{"compound": "the reaction COH* → OH* + C* on Si-terminated PtSi(011) (axes b < a < c)", "method": "harmonic transition-state theory on rev-vdW-DF2", "remark": "this method missed its lab check on barriers; the surface itself rearranges", "log10 of the forward rate constant in s⁻¹ (200 °C)": -2.3, "log10 of the forward rate constant in s⁻¹ (300 °C)": 0.3, "log10 of the forward rate constant in s⁻¹ (400 °C)": 2.2}
{"compound": "the reaction (Cp)* → cyclo[CCHCHCHCH]* + H* on Mo(321)", "method": "harmonic transition-state theory on RPBE//rev-vdW-DF2", "log10 of the forward rate constant in s⁻¹ (200 °C)": 6.8, "log10 of the forward rate constant in s⁻¹ (300 °C)": 7.8, "log10 of the forward rate constant in s⁻¹ (400 °C)": 8.6, "log10 of the backward rate constant in s⁻¹ (300 °C, per site at unit coverages)": 4.8}
{"compound": "reaction Al(CH3)2Cl* → Al(CH3)Cl* + CH3* on Al-terminated θ-CuAl2(001) precovered with 15.7 Al per nm²", "system": "1.46 nm² cell", "method": "harmonic transition-state theory on rev-vdW-DF2", "remark": "this method missed its lab check on clean surfaces' barriers; may be too fast, as any rise to the separated fragments isn't counted", "log10 of the forward rate constant in s⁻¹ (200 °C)": 10.5, "log10 of the forward rate constant in s⁻¹ (300 °C)": 10.9, "log10 of the forward rate constant in s⁻¹ (400 °C)": 11.1, "log10 of the reaction probability per collision from the gas (300 °C)": 0.0}
{"compound": "CH3CO(a) → CH3(a) + CO(a) on the rhodium (111) surface", "method": "harmonic transition-state theory on r²SCAN+rVV10//rev-vdW-DF2", "remark": "the same calculation in rev-vdW-DF2 missed its lab check on barriers; the slab's lower magnetic state isn't used", "log10 of the forward rate constant in s⁻¹ (200 °C)": 2.1, "log10 of the forward rate constant in s⁻¹ (300 °C)": 3.9, "log10 of the forward rate constant in s⁻¹ (400 °C)": 5.3, "log10 of the backward rate constant in s⁻¹ (300 °C, per site at unit coverages)": -2.0}